First-principles data

crystal & space group & system & method & result \\
\hline
CrCo$_4$Ga$_3$ & P4/mmm & under 8 GPa pressure & PBEsol+DMFT & largest lasting magnetic moment of any d shell in the paramagnetic regime 1.679 Bohr magnetons; largest instantaneous d-electron local moment 2.519 Bohr magnetons \\
NbW$_2$Re$_4$ & I4mm & - & PBEsol+DMFT & largest lasting magnetic moment of any d shell in the paramagnetic regime 0.014 Bohr magnetons; largest instantaneous d-electron local moment 1.689 Bohr magnetons; ratio of the quasiparticle effective mass to the band mass 1.011 \\
Pt$_5$Ni$_4$ & C2/m & - & PBEsol+DMFT & largest lasting magnetic moment of any d shell in the paramagnetic regime 0.341 Bohr magnetons; largest instantaneous d-electron local moment 1.058 Bohr magnetons; ratio of the quasiparticle effective mass to the band mass 1.589 \\
MgNiPt$_3$S$_5$O$_3$ & Cm & - & PBEsol+DMFT & largest lasting magnetic moment of any d shell in the paramagnetic regime 1.702 Bohr magnetons; largest instantaneous d-electron local moment 1.798 Bohr magnetons \\
Ni2Cu3Au3 & P2/m & on the lattice of Pt2Cu3Au3 & PBEsol+DMFT & largest lasting magnetic moment of any d shell in the paramagnetic regime 0.508 Bohr magnetons; largest instantaneous d-electron local moment 1.028 Bohr magnetons; ratio of the quasiparticle effective mass to the band mass 2.457 \\
SrCoAlO6 & P-31c & - & PBEsol+DMFT & largest lasting magnetic moment of any d shell in the paramagnetic regime 0.863 Bohr magnetons; largest instantaneous d-electron local moment 1.867 Bohr magnetons \\
MnBeSeTe & P3m1 & - & PBEsol+DMFT & largest lasting magnetic moment of any d shell in the paramagnetic regime 4.511 Bohr magnetons; largest instantaneous d-electron local moment 4.553 Bohr magnetons \\
CuCo$_2$Sn$_2$ & Pmma & - & PBEsol+DMFT & largest lasting magnetic moment of any d shell in the paramagnetic regime 0.274 Bohr magnetons; largest instantaneous d-electron local moment 1.377 Bohr magnetons; ratio of the quasiparticle effective mass to the band mass 1.465 \\
Ti$_4$CoSe$_8$ & C2/m & - & PBEsol+DMFT & largest lasting magnetic moment of any d shell in the paramagnetic regime 1.209 Bohr magnetons; largest instantaneous d-electron local moment 1.619 Bohr magnetons \\
NbPt$_3$S$_8$ & P$\bar{3}$m1 & under biaxial strain of +2.4% in the (0001) plane & PBEsol+DMFT & largest lasting magnetic moment of any d shell in the paramagnetic regime 0.278 Bohr magnetons; largest instantaneous d-electron local moment 1.698 Bohr magnetons; ratio of the quasiparticle effective mass to the band mass 1.196 \\
HfRh$_3$B & Pm$\bar{3}$m & - & PBEsol+DMFT & largest lasting magnetic moment of any d shell in the paramagnetic regime 0.016 Bohr magnetons; largest instantaneous d-electron local moment 1.211 Bohr magnetons \\
SrMnSn & P4/nmm & under 2 GPa pressure & PBEsol+DMFT & largest lasting magnetic moment of any d shell in the paramagnetic regime 4.671 Bohr magnetons; largest instantaneous d-electron local moment 4.711 Bohr magnetons \\